First-principles data

With DFT (r2SCAN), we obtain for an O atom (bonded to 1 In, 1 Ga and 2 Zn; 3.12 Å from the defect) at interstitial H (charge +1; as a hydroxyl; nearest metals Zn at 2.4 Å, In at 2.6 Å, In at 2.7 Å, Ga at 2.9 Å and In at 3.4 Å) in low-density a-InGaZnO4 (ρ = 5.53 g/cm³) (remark: not checked against measurements; a learned potential made the glass; includes a lasting rearrangement of the glass; without the cell's charged background, about 0.2 eV higher per unit of positive charge; with the core hole its sign may differ) an initial-state O 1s binding-energy shift (relative to its element's mean in the defect-free film) of 0.03 eV and an initial-state O 1s binding-energy shift (relative to the same atom without the defect) of 0.02 eV.